Relaxed structures from a DFT study of S on Ge's site at the 30° Shockley partial in Ge (Fd-3m)

They can include metastable forms and reference structures, such as a clean host or a free molecule. Learned potentials proposed many of the starting structures, and made any amorphous part.

The defect in the dipole's cell (Ge575S, charge -1, net moment 0.4 μB), relaxed in r2SCAN:
576
Lattice="21.4749 -19.7064 0.976 20.3655 19.7064 -0.8394 0 0 16.0607" pbc="T T T"
Ge 12.503 6.943 -0.276
Ge 12.513 9.428 -0.324
Ge 28.771 10.247 -0.287
Ge 17.223 6.148 -0.151
Ge 26.491 6.962 -0.185
Ge 26.47 9.411 -0.198
Ge 14.853 10.241 -0.208
Ge 14.88 12.712 -0.189
Ge 17.278 3.689 -0.078
Ge 24.245 3.686 -0.064
Ge 24.186 6.14 -0.128
Ge 19.544 6.961 -0.123
Ge 19.525 9.42 -0.142
Ge 21.845 10.236 -0.141
Ge 21.853 12.694 -0.115
Ge 17.221 13.521 -0.122
Ge 24.169 13.514 -0.145
Ge 24.206 15.971 -0.079
Ge 21.942 2.862 -0.036
Ge 17.284 15.982 -0.046
Ge 19.624 16.81 -0.024
Ge 19.746 -0.415 0.102
Ge 26.857 -0.372 0.122
Ge 15.198 0.406 0.086
Ge 22.044 0.407 0.087
Ge 17.588 -3.691 0.227
Ge 19.891 -2.869 0.204
Ge 12.934 -0.43 0.164
Ge 29.223 0.451 0.171
Ge 24.592 -3.67 0.252
Ge 12.97 -2.902 0.292
Ge 26.917 -2.828 0.303
Ge 29.336 -6.926 0.443
Ge 10.747 -6.304 0.455
Ge 10.741 -3.897 0.458
Ge 31.662 -3.548 0.5
Ge 8.411 -7.028 0.579
Ge 31.667 -6.057 0.556
Ge 6.143 -2.897 0.699
Ge 34.04 -2.799 0.855
Ge 6.201 -0.411 0.873
Ge 3.945 0.429 0.969
S 32.401 0.729 0.965
Ge 41.293 -0.424 1.108
Ge 34.44 -0.33 1.191
Ge 39.008 0.421 1.158
Ge 4.231 2.887 1.192
Ge 6.599 3.689 1.274
Ge 34.636 3.76 1.434
Ge 6.647 6.157 1.368
Ge 34.586 6.205 1.507
Ge 32.332 2.999 1.558
Ge 8.996 6.945 1.586
Ge 29.951 7.003 1.656
Ge 29.943 9.443 1.691
Ge 11.345 10.278 1.654
Ge 9.598 -0.654 1.795
Ge 11.434 2.81 1.761
Ge 13.753 3.672 1.846
Ge 13.71 6.138 1.758
Ge 27.66 6.15 1.81
Ge 16.038 6.963 1.839
Ge 16.027 9.428 1.815
Ge 25.312 10.228 1.819
Ge 25.314 12.677 1.842
Ge 25.416 2.869 1.946
Ge 27.711 3.697 1.869
Ge 20.711 6.138 1.894
Ge 23.024 6.956 1.881
Ge 23.001 9.41 1.863
Ge 18.357 10.24 1.862
Ge 18.375 12.702 1.889
Ge 20.701 13.519 1.903
Ge 18.458 2.864 1.953
Ge 20.77 3.682 1.959
Ge 20.754 15.978 1.975
Ge 23.077 16.807 1.954
Ge 16.287 -0.419 2.146
Ge 23.246 -0.416 2.085
Ge 11.747 0.383 2.144
Ge 18.586 0.409 2.108
Ge 25.543 0.413 2.053
Ge 18.769 -16.812 2.169
Ge 21.091 -15.981 2.157
Ge 21.142 -13.521 2.237
Ge 21.071 -3.689 2.22
Ge 16.421 -2.876 2.233
Ge 23.384 -2.87 2.232
Ge 16.531 -12.691 2.283
Ge 23.469 -12.698 2.259
Ge 16.525 -10.24 2.32
Ge 23.491 -10.232 2.294
Ge 18.837 -9.42 2.286
Ge 25.823 -9.408 2.349
Ge 18.813 -6.965 2.28
Ge 25.826 -6.935 2.336
Ge 14.172 -6.168 2.345
Ge 21.127 -6.145 2.274
Ge 14.129 -3.713 2.296
Ge 28.151 -3.594 2.35
Ge 11.894 -9.464 2.444
Ge 28.162 -6.087 2.426
Ge 9.582 -3.011 2.432
Ge 30.461 -0.237 2.434
Ge 30.492 -10.274 2.52
Ge 11.882 -7.025 2.474
Ge 30.517 -2.741 2.503
Ge 32.837 -6.939 2.593
Ge 7.256 -6.222 2.607
Ge 7.278 -3.782 2.652
Ge 35.185 -6.148 2.776
Ge 7.574 0.375 2.797
Ge 35.231 -3.676 2.856
Ge 37.598 -2.89 2.941
Ge 2.832 -0.427 2.972
Ge 0.548 0.418 3.029
Ge 37.82 -0.423 3.135
Ge 35.549 0.445 3.269
Ge 7.799 2.825 3.263
Ge 35.695 2.909 3.439
Ge 33.422 6.982 3.54
Ge 31.111 3.725 3.641
Ge 10.174 6.082 3.63
Ge 31.11 6.175 3.619
Ge 10.169 3.585 3.695
Ge 12.509 6.942 3.738
Ge 12.513 9.428 3.691
Ge 28.788 10.23 3.726
Ge 26.501 6.967 3.826
Ge 26.476 9.417 3.815
Ge 14.848 10.252 3.807
Ge 14.867 12.728 3.829
Ge 14.949 2.855 3.898
Ge 28.831 2.864 3.891
Ge 17.271 3.681 3.939
Ge 24.25 3.685 3.95
Ge 17.216 6.142 3.865
Ge 24.196 6.14 3.886
Ge 19.539 6.958 3.892
Ge 19.524 9.417 3.871
Ge 21.844 10.236 3.873
Ge 21.86 12.695 3.897
Ge 17.21 13.526 3.897
Ge 24.179 13.514 3.867
Ge 24.227 15.973 3.931
Ge 21.948 2.862 3.977
Ge 17.263 15.987 3.976
Ge 19.602 16.81 3.995
Ge 19.79 -0.415 4.106
Ge 26.592 -0.423 4.121
Ge 15.073 0.402 4.134
Ge 22.087 0.407 4.09
Ge 22.218 -16.817 4.157
Ge 17.639 -15.979 4.206
Ge 24.557 -15.987 4.184
Ge 17.593 -3.699 4.239
Ge 19.895 -2.871 4.216
Ge 12.767 -0.457 4.241
Ge 28.846 0.414 4.179
Ge 17.666 -13.524 4.278
Ge 24.618 -13.525 4.269
Ge 19.983 -12.702 4.255
Ge 26.957 -12.713 4.341
Ge 19.992 -10.245 4.291
Ge 15.36 -9.437 4.339
Ge 22.312 -9.427 4.299
Ge 15.342 -6.983 4.339
Ge 22.293 -6.969 4.29
Ge 17.647 -6.155 4.289
Ge 24.614 -6.154 4.325
Ge 24.563 -3.698 4.262
Ge 12.972 -2.905 4.313
Ge 26.876 -2.862 4.314
Ge 13.061 -10.287 4.414
Ge 26.985 -10.243 4.37
Ge 29.323 -9.428 4.499
Ge 29.335 -6.945 4.458
Ge 10.7 -6.177 4.479
Ge 10.684 -3.713 4.489
Ge 31.704 -3.625 4.546
Ge 8.408 -7.028 4.596
Ge 31.674 -6.108 4.579
Ge 6.186 -2.927 4.704
Ge 6.4 -0.46 4.819
Ge 32.05 0.501 4.778
Ge 34.077 -2.862 4.878
Ge 4.098 0.407 4.933
Ge 41.2 -0.423 5.146
Ge 34.278 -0.405 5.184
Ge 38.902 0.415 5.207
Ge 4.253 2.877 5.194
Ge 6.613 3.679 5.269
Ge 6.655 6.15 5.372
Ge 34.53 3.739 5.459
Ge 34.564 6.182 5.531
Ge 32.256 2.843 5.571
Ge 9 6.94 5.597
Ge 29.971 6.95 5.687
Ge 29.954 9.404 5.706
Ge 11.346 10.266 5.677
Ge 11.405 2.793 5.791
Ge 13.7 6.127 5.778
Ge 27.657 6.157 5.831
Ge 16.025 9.424 5.825
Ge 25.312 10.223 5.834
Ge 13.737 3.654 5.867
Ge 27.696 3.711 5.894
Ge 20.713 6.138 5.906
Ge 16.031 6.956 5.854
Ge 23.026 6.955 5.892
Ge 23 9.409 5.876
Ge 18.356 10.236 5.875
Ge 18.377 12.698 5.897
Ge 25.309 12.672 5.862
Ge 20.705 13.519 5.912
Ge 18.462 2.864 5.966
Ge 25.407 2.866 5.97
Ge 20.772 3.682 5.972
Ge 20.761 15.978 5.979
Ge 23.086 16.809 5.957
Ge 16.322 -0.422 6.112
Ge 23.205 -0.42 6.141
Ge 30.206 -0.386 6.115
Ge 18.611 0.409 6.091
Ge 25.49 0.411 6.131
Ge 18.746 -16.82 6.199
Ge 21.072 -15.988 6.179
Ge 21.063 -3.695 6.238
Ge 16.425 -2.879 6.239
Ge 23.374 -2.875 6.249
Ge 21.127 -13.529 6.256
Ge 16.51 -12.704 6.3
Ge 23.454 -12.706 6.277
Ge 16.516 -10.251 6.337
Ge 23.476 -10.246 6.311
Ge 18.828 -9.428 6.304
Ge 18.806 -6.971 6.3
Ge 25.797 -6.969 6.349
Ge 21.12 -6.152 6.292
Ge 14.134 -3.72 6.316
Ge 11.581 0.359 6.268
Ge 11.895 -9.479 6.427
Ge 25.805 -9.432 6.366
Ge 11.885 -7.039 6.434
Ge 14.177 -6.175 6.351
Ge 28.126 -6.146 6.434
Ge 28.088 -3.681 6.359
Ge 30.492 -10.28 6.535
Ge 30.41 -2.825 6.455
Ge 32.839 -6.959 6.621
Ge 7.249 -6.228 6.626
Ge 9.551 -3 6.58
Ge 7.257 -3.79 6.699
Ge 35.18 -6.154 6.814
Ge 35.226 -3.684 6.905
Ge 2.887 -0.423 6.919
Ge 7.397 0.413 6.918
Ge 37.581 -2.884 6.97
Ge 0.596 0.417 6.984
Ge 37.689 -0.41 7.197
Ge 9.533 -0.648 7.256
Ge 35.365 0.447 7.288
Ge 7.766 2.848 7.295
Ge 35.636 2.905 7.446
Ge 10.166 6.085 7.649
Ge 33.42 7.001 7.563
Ge 10.152 3.591 7.716
Ge 31.153 3.66 7.659
Ge 31.136 6.128 7.673
Ge 12.515 9.421 7.71
Ge 28.78 10.226 7.724
Ge 12.504 6.938 7.757
Ge 26.494 6.964 7.846
Ge 26.472 9.411 7.831
Ge 14.853 10.239 7.824
Ge 14.881 12.709 7.842
Ge 14.965 2.855 7.911
Ge 28.856 2.89 7.899
Ge 17.223 6.148 7.878
Ge 24.188 6.14 7.902
Ge 19.545 6.96 7.906
Ge 19.525 9.419 7.886
Ge 21.845 10.235 7.888
Ge 21.853 12.694 7.912
Ge 17.22 13.521 7.906
Ge 24.169 13.513 7.883
Ge 24.208 15.97 7.948
Ge 21.939 2.861 7.996
Ge 17.279 3.689 7.952
Ge 24.242 3.686 7.969
Ge 17.283 15.982 7.979
Ge 19.621 16.81 8.003
Ge 19.739 -0.418 8.138
Ge 26.72 -0.418 8.12
Ge 15.202 0.406 8.119
Ge 22.034 0.405 8.127
Ge 29.006 0.444 8.075
Ge 22.231 -16.818 8.162
Ge 17.597 -15.988 8.224
Ge 24.569 -15.991 8.187
Ge 19.888 -2.873 8.234
Ge 12.937 -0.432 8.196
Ge 17.651 -13.53 8.295
Ge 24.622 -13.53 8.276
Ge 19.971 -12.707 8.271
Ge 19.988 -10.249 8.306
Ge 22.308 -9.428 8.315
Ge 22.293 -6.969 8.306
Ge 17.637 -6.152 8.306
Ge 24.615 -6.153 8.34
Ge 17.585 -3.695 8.257
Ge 24.559 -3.693 8.279
Ge 12.971 -2.904 8.321
Ge 26.879 -2.87 8.327
Ge 26.963 -12.724 8.351
Ge 13.046 -10.257 8.434
Ge 26.984 -10.253 8.383
Ge 15.356 -9.435 8.357
Ge 15.332 -6.984 8.357
Ge 29.321 -9.435 8.514
Ge 29.324 -6.952 8.473
Ge 10.749 -6.308 8.481
Ge 10.742 -3.9 8.486
Ge 31.657 -3.604 8.531
Ge 8.416 -7.043 8.598
Ge 31.66 -6.096 8.585
Ge 6.144 -2.896 8.725
Ge 34.032 -2.835 8.909
Ge 6.205 -0.411 8.894
Ge 3.951 0.429 8.986
Ge 41.277 -0.423 9.116
Ge 38.985 0.418 9.159
Ge 4.234 2.887 9.218
Ge 34.239 -0.381 9.346
Ge 6.602 3.687 9.303
Ge 6.648 6.155 9.398
Ge 34.55 3.763 9.5
Ge 34.578 6.202 9.55
Ge 8.996 6.942 9.617
Ge 32.249 2.98 9.728
Ge 29.956 6.999 9.678
Ge 29.944 9.439 9.71
Ge 11.346 10.272 9.688
Ge 9.598 -0.655 9.823
Ge 11.436 2.809 9.791
Ge 13.711 6.137 9.791
Ge 27.662 6.156 9.843
Ge 16.029 9.427 9.846
Ge 25.314 10.228 9.849
Ge 13.754 3.671 9.879
Ge 27.705 3.705 9.913
Ge 20.712 6.139 9.924
Ge 16.039 6.962 9.87
Ge 23.026 6.957 9.911
Ge 23.002 9.411 9.892
Ge 18.359 10.238 9.891
Ge 18.378 12.699 9.914
Ge 25.314 12.677 9.871
Ge 20.704 13.518 9.93
Ge 18.46 2.864 9.985
Ge 25.414 2.868 9.978
Ge 20.771 3.683 9.993
Ge 20.759 15.977 9.999
Ge 23.081 16.807 9.98
Ge 23.239 -0.417 10.129
Ge 30.072 -0.395 10.136
Ge 18.589 0.41 10.147
Ge 25.532 0.412 10.105
Ge 18.756 -16.818 10.197
Ge 21.08 -15.987 10.183
Ge 16.289 -0.419 10.181
Ge 11.747 0.382 10.174
Ge 21.134 -13.528 10.265
Ge 16.519 -12.689 10.321
Ge 23.461 -12.709 10.288
Ge 23.478 -10.247 10.325
Ge 18.833 -9.42 10.317
Ge 18.811 -6.966 10.311
Ge 21.123 -6.147 10.305
Ge 14.13 -3.713 10.326
Ge 21.066 -3.69 10.253
Ge 16.423 -2.876 10.264
Ge 23.377 -2.871 10.266
Ge 16.522 -10.24 10.353
Ge 25.807 -9.432 10.379
Ge 25.796 -6.968 10.365
Ge 14.173 -6.168 10.375
Ge 28.08 -3.68 10.378
Ge 32.234 0.634 10.411
Ge 11.894 -9.464 10.473
Ge 11.882 -7.025 10.503
Ge 28.124 -6.145 10.452
Ge 9.583 -3.013 10.46
Ge 30.4 -2.823 10.469
Ge 30.492 -10.278 10.552
Ge 32.841 -6.949 10.624
Ge 7.258 -6.225 10.626
Ge 7.279 -3.785 10.675
Ge 35.192 -6.161 10.815
Ge 7.572 0.375 10.825
Ge 35.24 -3.695 10.892
Ge 37.61 -2.895 10.97
Ge 2.843 -0.426 10.985
Ge 0.565 0.42 11.031
Ge 37.893 -0.435 11.17
Ge 35.636 0.406 11.252
Ge 7.8 2.825 11.293
Ge 35.699 2.888 11.446
Ge 33.427 7.014 11.577
Ge 10.17 3.584 11.725
Ge 31.098 3.884 11.698
Ge 10.174 6.082 11.662
Ge 31.091 6.289 11.699
Ge 12.513 9.43 11.726
Ge 28.785 10.24 11.746
Ge 12.509 6.943 11.771
Ge 26.477 9.42 11.846
Ge 14.851 10.247 11.842
Ge 14.95 2.855 11.93
Ge 28.869 2.892 11.916
Ge 17.217 6.141 11.895
Ge 24.198 6.141 11.917
Ge 19.54 6.959 11.923
Ge 26.503 6.969 11.859
Ge 19.525 9.419 11.902
Ge 21.846 10.237 11.903
Ge 14.875 12.72 11.863
Ge 21.861 12.696 11.927
Ge 17.219 13.517 11.925
Ge 24.18 13.516 11.897
Ge 21.953 2.864 12.011
Ge 17.272 3.681 11.97
Ge 24.256 3.685 11.985
Ge 17.279 15.977 11.998
Ge 24.227 15.974 11.96
Ge 19.616 16.808 12.021
Ge 19.802 -0.411 12.147
Ge 22.103 0.411 12.14
Ge 28.914 0.427 12.124
Ge 22.225 -16.815 12.178
Ge 17.635 -15.977 12.231
Ge 24.562 -15.986 12.21
Ge 26.647 -0.405 12.16
Ge 15.071 0.402 12.166
Ge 17.671 -13.52 12.306
Ge 24.621 -13.524 12.298
Ge 19.986 -12.699 12.284
Ge 19.994 -10.241 12.32
Ge 22.314 -9.423 12.33
Ge 22.294 -6.964 12.322
Ge 17.652 -6.147 12.321
Ge 17.597 -3.693 12.272
Ge 24.563 -3.69 12.296
Ge 12.972 -2.904 12.344
Ge 19.9 -2.867 12.251
Ge 26.876 -2.855 12.346
Ge 12.765 -0.457 12.272
Ge 26.96 -12.711 12.371
Ge 13.068 -10.263 12.449
Ge 26.987 -10.241 12.401
Ge 15.367 -9.42 12.371
Ge 15.347 -6.971 12.37
Ge 24.616 -6.149 12.357
Ge 29.325 -9.425 12.53
Ge 29.335 -6.94 12.487
Ge 10.7 -6.174 12.508
Ge 10.684 -3.711 12.519
Ge 31.686 -3.589 12.538
Ge 8.406 -7.021 12.62
Ge 31.674 -6.083 12.592
Ge 6.188 -2.93 12.731
Ge 6.397 -0.462 12.848
Ge 34.083 -2.849 12.899
Ge 4.095 0.408 12.962
Ge 32.311 0.636 12.986
Ge 34.466 -0.414 13.239
Ge 41.27 -0.427 13.162
Ge 39.003 0.421 13.207
Ge 4.254 2.879 13.224
Ge 6.614 3.681 13.3
Ge 6.657 6.153 13.404
Ge 34.59 3.786 13.474
Ge 32.297 3.002 13.603
Ge 34.596 6.221 13.556
Ge 9.002 6.947 13.628
Ge 29.942 7.037 13.734
Ge 11.345 10.287 13.706
Ge 11.404 2.793 13.821
Ge 13.7 6.126 13.81
Ge 29.939 9.466 13.75
Ge 13.736 3.654 13.898
Ge 27.714 3.704 13.925
Ge 20.713 6.14 13.937
Ge 27.66 6.158 13.864
Ge 16.032 6.954 13.886
Ge 23.026 6.957 13.922
Ge 16.027 9.42 13.858
Ge 23.001 9.41 13.907
Ge 18.358 10.235 13.907
Ge 25.312 10.225 13.866
Ge 18.381 12.697 13.93
Ge 25.308 12.674 13.894
Ge 20.708 13.518 13.944
Ge 18.463 2.865 13.996
Ge 25.423 2.87 14.003
Ge 20.773 3.684 14.003
Ge 20.764 15.978 14.012
Ge 23.089 16.81 13.99
Ge 16.322 -0.42 14.143
Ge 30.276 -0.317 14.075
Ge 18.61 0.411 14.123
Ge 18.775 -16.813 14.211
Ge 21.093 -15.978 14.202
Ge 23.26 -0.409 14.183
Ge 25.565 0.42 14.186
Ge 21.14 -13.519 14.283
Ge 16.536 -12.676 14.328
Ge 23.465 -12.696 14.306
Ge 23.485 -10.234 14.341
Ge 18.842 -9.412 14.334
Ge 18.817 -6.958 14.331
Ge 21.13 -6.14 14.325
Ge 14.136 -3.714 14.347
Ge 21.075 -3.683 14.272
Ge 16.426 -2.876 14.27
Ge 23.389 -2.864 14.288
Ge 11.576 0.358 14.298
Ge 16.531 -10.228 14.367
Ge 25.816 -9.416 14.396
Ge 25.812 -6.949 14.379
Ge 14.179 -6.167 14.383
Ge 28.112 -3.643 14.388
Ge 11.896 -9.461 14.461
Ge 11.887 -7.026 14.467
Ge 28.143 -6.116 14.463
Ge 30.438 -2.766 14.461
Ge 30.495 -10.27 14.567
Ge 32.838 -6.927 14.646
Ge 9.549 -3 14.611
Ge 7.249 -6.227 14.657
Ge 7.255 -3.79 14.73
Ge 35.188 -6.144 14.842
Ge 35.238 -3.669 14.923
Ge 37.609 -2.89 14.99
Ge 2.896 -0.421 14.959
Ge 0.609 0.419 15.027
Ge 7.389 0.412 14.951
Ge 37.862 -0.428 15.197
Ge 9.528 -0.647 15.289
Ge 35.604 0.446 15.253
Ge 7.763 2.847 15.327
Ge 35.707 2.911 15.435
Ge 33.434 7.023 15.585
Ge 10.151 3.592 15.746
Ge 31.14 3.769 15.652
Ge 10.165 6.086 15.68
Ge 31.129 6.213 15.693
Ge 14.965 2.855 15.94
Ge 28.888 2.875 15.924
Ge 22.236 -16.814 16.192
Ge 17.648 -15.971 16.24
Ge 24.573 -15.987 16.218
Ge 17.675 -13.515 16.318
Ge 24.628 -13.523 16.307
Ge 19.991 -12.694 16.301
Ge 20.001 -10.236 16.336
Ge 22.322 -9.414 16.346
Ge 22.31 -6.954 16.337
Ge 17.642 -6.146 16.337
Ge 26.968 -12.715 16.382
Ge 26.992 -10.24 16.414
Ge 15.364 -9.423 16.386
Ge 15.336 -6.974 16.388
Ge 24.634 -6.132 16.373
Ge 13.055 -10.239 16.465
Ge 29.327 -9.416 16.547
